First-principles data

DFT (r2SCAN) run on Zr6Ga2C [P21/c], (100) surface finished: work function = 3.7 eV
DFT-PBEsol run on monoclinic Y2GaSn(2 0 -1) surface [P2_1/m] finished: work function = 3.4 eV
DFT (r2SCAN) run on LiMgCuAl [I-4m2], (114) surface finished: work function = 3.5 eV